{"compound": "Al2AsSb", "space_group": "R3m, No. 160", "method": "GGA-PBEsol", "unit-cell edge length a [Å]": 4.188, "c-axis lattice parameter [Å]": 20.57, "D_calc [g/cm³]": 3.995, "avg. NN distance r_NN [Å]": 2.518, "shortest bond length from Sb to its first coordination sphere [Å]": 2.614, "longest Sb–X distance (X = first-shell neighbor) [Å]": 2.662}
{"compound": "NiAg2Al3", "space_group": "P4/mmm", "system": "-1.5% biaxial strain in the (001) plane", "method": "GGA-PBE", "unit-cell edge length a [Å]": 2.909, "c-axis lattice parameter [Å]": 10.69, "D_calc [g/cm³]": 6.522, "avg. NN distance r_NN [Å]": 2.667, "shortest bond length from Al to its first coordination sphere [Å]": 2.499, "longest Al–X distance (X = first-shell neighbor) [Å]": 2.909}
{"compound": "Nb2ZrHfO8", "space_group": "Pmm2, No. 25", "system": "(001) in-plane biaxial strain of +1.5%", "method": "GGA-PBE", "unit-cell edge length a [Å]": 3.631, "unit cell dimension b [Å]": 3.642, "c-axis lattice parameter [Å]": 10.29, "D_calc [g/cm³]": 7.123, "avg. NN distance r_NN [Å]": 2.066, "shortest bond length from Nb to its first coordination sphere [Å]": 2.052}
{"compound": "NbWMo2S8", "space_group": "Imm2", "system": "-1.5% biaxial strain in the (010) plane", "method": "PBE+D3(BJ)", "unit-cell edge length a [Å]": 3.141, "unit cell dimension b [Å]": 23.99, "c-axis lattice parameter [Å]": 5.448, "D_calc [g/cm³]": 5.866, "avg. NN distance r_NN [Å]": 2.400, "shortest bond length from Nb to its first coordination sphere [Å]": 2.427}
{"compound": "BiAuNa4S4", "space_group": "C2/m, No. 12", "system": "-3.6% axial strain in the [010] direction", "method": "GGA-PBEsol", "unit-cell edge length a [Å]": 13.97, "unit cell dimension b [Å]": 3.729, "c-axis lattice parameter [Å]": 11.28, "D_calc [g/cm³]": 4.393, "avg. NN distance r_NN [Å]": 2.642, "shortest bond length from Bi to its first coordination sphere [Å]": 2.753}
{"compound": "Sr6Ru2ZnO12", "space_group": "C2/m", "system": "-1.2% biaxial strain in the (001) plane", "method": "GGA-PBEsol", "unit-cell edge length a [Å]": 16.23, "unit cell dimension b [Å]": 5.408, "c-axis lattice parameter [Å]": 6.927, "D_calc [g/cm³]": 5.845, "avg. NN distance r_NN [Å]": 2.098, "shortest bond length from Sr to its first coordination sphere [Å]": 2.378}
{"compound": "HfZrPb2O6", "space_group": "P4/mmm, No. 123", "method": "GGA-PBE", "unit-cell edge length a [Å]": 5.898, "c-axis lattice parameter [Å]": 4.170, "D_calc [g/cm³]": 8.930, "avg. NN distance r_NN [Å]": 2.254, "shortest bond length from Hf to its first coordination sphere [Å]": 2.077, "longest Hf–X distance (X = first-shell neighbor) [Å]": 2.085}
{"compound": "Cr2Tl", "space_group": "I4/mmm", "system": "+1.5% biaxial strain in the (001) plane", "method": "GGA-PBEsol", "unit-cell edge length a [Å]": 3.078, "c-axis lattice parameter [Å]": 9.345, "D_calc [g/cm³]": 11.57, "avg. NN distance r_NN [Å]": 2.551, "shortest bond length from Cr to its first coordination sphere [Å]": 2.407, "longest Cr–X distance (X = first-shell neighbor) [Å]": 2.407}
{"compound": "Zr2GeSiO8", "space_group": "I-4, No. 82", "method": "GGA-PBEsol", "unit-cell edge length a [Å]": 4.805, "c-axis lattice parameter [Å]": 10.50, "D_calc [g/cm³]": 5.631, "avg. NN distance r_NN [Å]": 1.790, "shortest bond length from Ge to its first coordination sphere [Å]": 1.772, "longest Ge–X distance (X = first-shell neighbor) [Å]": 1.772}
{"compound": "NiMo3Ti2", "space_group": "P3m1, No. 156", "system": "under 10 GPa", "method": "GGA-PBEsol", "unit-cell edge length a [Å]": 2.687, "c-axis lattice parameter [Å]": 13.66, "D_calc [g/cm³]": 8.597, "avg. NN distance r_NN [Å]": 2.617, "shortest bond length from Mo to its first coordination sphere [Å]": 2.599, "longest Mo–X distance (X = first-shell neighbor) [Å]": 2.869}
{"compound": "ZnHg2Te3", "space_group": "C2, No. 5", "system": "+1% axial strain in the [001] direction", "method": "GGA-PBEsol", "unit-cell edge length a [Å]": 7.427, "unit cell dimension b [Å]": 4.553, "c-axis lattice parameter [Å]": 10.15, "D_calc [g/cm³]": 8.227, "avg. NN distance r_NN [Å]": 2.688, "shortest bond length from Hg to its first coordination sphere [Å]": 2.731}
{"compound": "TiZrGe2", "space_group": "Pmmn, No. 59", "method": "GGA-PBEsol", "unit-cell edge length a [Å]": 3.784, "unit cell dimension b [Å]": 7.461, "c-axis lattice parameter [Å]": 4.870, "D_calc [g/cm³]": 6.867, "avg. NN distance r_NN [Å]": 2.644}
{"compound": "NiCuF4", "space_group": "Cmmm, No. 65", "method": "GGA-PBE", "unit-cell edge length a [Å]": 6.614, "unit cell dimension b [Å]": 6.809, "c-axis lattice parameter [Å]": 3.118, "D_calc [g/cm³]": 4.688, "avg. NN distance r_NN [Å]": 2.009}
{"compound": "LaPdRuSn2", "space_group": "I-4m2", "system": "-0.8% uniaxial strain along [001]", "method": "GGA-PBE", "unit-cell edge length a [Å]": 4.476, "c-axis lattice parameter [Å]": 11.38, "D_calc [g/cm³]": 8.504, "avg. NN distance r_NN [Å]": 2.806, "shortest bond length from La to its first coordination sphere [Å]": 3.481, "longest La–X distance (X = first-shell neighbor) [Å]": 3.620}
{"compound": "AlGa5N6", "space_group": "P3m1, No. 156", "system": "-0.5% axial strain in the [11-20] direction", "method": "GGA-PBEsol", "unit-cell edge length a [Å]": 3.170, "c-axis lattice parameter [Å]": 15.48, "D_calc [g/cm³]": 5.687, "avg. NN distance r_NN [Å]": 1.928, "shortest bond length from N to its first coordination sphere [Å]": 1.895, "longest N–X distance (X = first-shell neighbor) [Å]": 1.958}
{"compound": "NiCoSi4", "space_group": "P4/mmm, No. 123", "system": "(001) in-plane biaxial strain of -1%", "method": "GGA-PBEsol", "unit-cell edge length a [Å]": 3.730, "c-axis lattice parameter [Å]": 5.402, "D_calc [g/cm³]": 5.080, "avg. NN distance r_NN [Å]": 2.293, "shortest bond length from Co to its first coordination sphere [Å]": 2.289, "longest Co–X distance (X = first-shell neighbor) [Å]": 2.289}
{"compound": "In2MgGeO6", "space_group": "P-6m2, No. 187", "system": "under 4 GPa", "method": "DFT-LDA", "unit-cell edge length a [Å]": 3.384, "c-axis lattice parameter [Å]": 11.35, "D_calc [g/cm³]": 6.234, "avg. NN distance r_NN [Å]": 1.926, "shortest bond length from O to its first coordination sphere [Å]": 1.758, "longest O–X distance (X = first-shell neighbor) [Å]": 2.053}
{"compound": "SnGe3O8", "space_group": "Pmmm, No. 47", "system": "(001) in-plane biaxial strain of +1.5%", "method": "GGA-PBE", "unit-cell edge length a [Å]": 3.040, "unit cell dimension b [Å]": 6.557, "c-axis lattice parameter [Å]": 6.485, "D_calc [g/cm³]": 5.969, "avg. NN distance r_NN [Å]": 1.950, "shortest bond length from Ge to its first coordination sphere [Å]": 1.915}
{"compound": "MnCl2", "space_group": "C2/m, No. 12", "system": "(001) in-plane biaxial strain of +2.4%", "method": "rev-vdW-DF2", "unit-cell edge length a [Å]": 6.457, "unit cell dimension b [Å]": 3.736, "c-axis lattice parameter [Å]": 6.087, "D_calc [g/cm³]": 3.043, "avg. NN distance r_NN [Å]": 2.542, "shortest bond length from Cl to its first coordination sphere [Å]": 2.542, "experimental value": "unstrained MnCl2 (C19, R-3m): density 2.977 g/cm³"}
{"compound": "NbMoC2", "space_group": "Pmm2", "method": "r2SCAN meta-GGA", "unit-cell edge length a [Å]": 2.846, "unit cell dimension b [Å]": 2.984, "c-axis lattice parameter [Å]": 5.162, "D_calc [g/cm³]": 8.061, "avg. NN distance r_NN [Å]": 2.212, "shortest bond length from C to its first coordination sphere [Å]": 2.188}
{"compound": "Zn2PCl", "space_group": "P3m1, No. 156", "system": "(0001) in-plane biaxial strain of +0.75%", "method": "PBE+D3(BJ)", "unit-cell edge length a [Å]": 3.980, "c-axis lattice parameter [Å]": 6.483, "D_calc [g/cm³]": 3.682, "avg. NN distance r_NN [Å]": 2.342, "shortest bond length from P to its first coordination sphere [Å]": 2.251, "longest P–X distance (X = first-shell neighbor) [Å]": 2.305}
{"compound": "RuNi3Si8", "space_group": "Cmmm", "system": "+0.5% biaxial strain in the (001) plane", "method": "GGA-PBEsol", "unit-cell edge length a [Å]": 7.778, "unit cell dimension b [Å]": 10.92, "c-axis lattice parameter [Å]": 3.824, "D_calc [g/cm³]": 5.133, "avg. NN distance r_NN [Å]": 2.348, "shortest bond length from Ru to its first coordination sphere [Å]": 2.389}
{"compound": "B1 InN", "method": "GGA-PBEsol", "unit-cell edge length a [Å]": 4.650, "D_calc [g/cm³]": 8.509, "avg. NN distance r_NN [Å]": 2.325, "shortest bond length from In to its first coordination sphere [Å]": 2.325, "longest In–X distance (X = first-shell neighbor) [Å]": 2.325, "experimental value": "InN (P63mc): density 6.81 g/cm³ (298 K)"}
{"compound": "NbZrSi2", "space_group": "Pmmm, No. 47", "system": "under 2.5 GPa", "method": "GGA-PBEsol", "unit-cell edge length a [Å]": 3.689, "unit cell dimension b [Å]": 3.798, "c-axis lattice parameter [Å]": 4.615, "D_calc [g/cm³]": 6.171, "avg. NN distance r_NN [Å]": 2.647, "shortest bond length from Zr to its first coordination sphere [Å]": 2.647}
{"compound": "Zn5S2SeTe2", "space_group": "Imm2, No. 44", "method": "GGA-PBE", "unit-cell edge length a [Å]": 4.115, "unit cell dimension b [Å]": 4.116, "c-axis lattice parameter [Å]": 28.77, "D_calc [g/cm³]": 4.942, "avg. NN distance r_NN [Å]": 2.492}
{"compound": "Hf3SSe5", "space_group": "R3, No. 146", "system": "(0001) in-plane biaxial strain of +0.5%", "method": "r²SCAN+D3(BJ)", "unit-cell edge length a [Å]": 6.479, "c-axis lattice parameter [Å]": 18.45, "D_calc [g/cm³]": 7.147, "avg. NN distance r_NN [Å]": 2.607, "shortest bond length from S to its first coordination sphere [Å]": 2.537, "longest S–X distance (X = first-shell neighbor) [Å]": 2.537}
{"compound": "BiSb3Se2Te4", "space_group": "Imm2, No. 44", "system": "under 1 GPa", "method": "r2SCAN meta-GGA", "unit-cell edge length a [Å]": 4.254, "unit cell dimension b [Å]": 6.334, "c-axis lattice parameter [Å]": 22.19, "D_calc [g/cm³]": 6.902, "avg. NN distance r_NN [Å]": 2.997, "shortest bond length from Se to its first coordination sphere [Å]": 2.955}
{"compound": "Y2GaScN4", "space_group": "P3m1", "system": "at 3 GPa", "method": "GGA-PBE", "unit-cell edge length a [Å]": 3.721, "c-axis lattice parameter [Å]": 10.09, "D_calc [g/cm³]": 4.780, "avg. NN distance r_NN [Å]": 2.094}
{"compound": "IrTaTe4", "system": "nanosheet", "method": "r2SCAN meta-GGA", "unit-cell edge length a [Å]": 3.801, "unit cell dimension b [Å]": 12.60, "avg. NN distance r_NN [Å]": 2.698, "vertical distance between the top and bottom atoms [Å]": 3.989, "shortest bond length from Te to its first coordination sphere [Å]": 2.646, "longest Te–X distance (X = first-shell neighbor) [Å]": 2.898}
{"compound": "In3GaTe2Se2", "space_group": "P3m1", "method": "PBE+D3(BJ)", "unit-cell edge length a [Å]": 4.121, "c-axis lattice parameter [Å]": 16.72, "D_calc [g/cm³]": 5.587, "avg. NN distance r_NN [Å]": 2.710, "shortest bond length from In to its first coordination sphere [Å]": 2.637, "longest In–X distance (X = first-shell neighbor) [Å]": 2.817}
{"compound": "PtVTe4", "space_group": "P2/m, No. 10", "system": "-0.8% axial strain in the [100] direction", "method": "PBE+D3(BJ)", "unit-cell edge length a [Å]": 5.579, "unit cell dimension b [Å]": 3.839, "c-axis lattice parameter [Å]": 6.857, "D_calc [g/cm³]": 8.552, "avg. NN distance r_NN [Å]": 2.690, "shortest bond length from Te to its first coordination sphere [Å]": 2.675}
{"compound": "Pt7Eu2Mg16", "space_group": "Cmmm, No. 65", "method": "PBE+U", "unit-cell edge length a [Å]": 12.24, "unit cell dimension b [Å]": 19.55, "c-axis lattice parameter [Å]": 4.448}